Within PBE, a (010)-oriented orthorhombic titania surface (Pnma, No. 62) (9.4 Å thick) is found to have an ionization potential (IP) of 7.34 eV. Measurements on TiO2 (anatase, I41/amd) find an ionisation energy of 7.3 eV (valence band maximum relative to vacuum).